Computed values

Sc4GeTe4 (C2/m) by HSE06 with spin-orbit coupling => E_inv (HSE06, negative for inverted bands) 0.61 eV, HSE06 band gap including spin–orbit coupling 0.00 eV, HSE06 topological band gap 0.00 eV
Bi2SeS2 (R-3m) by HSE06 with spin-orbit coupling => E_inv (HSE06, negative for inverted bands) 0.61 eV, HSE06 band gap including spin–orbit coupling 0.61 eV, HSE06 topological band gap 0.00 eV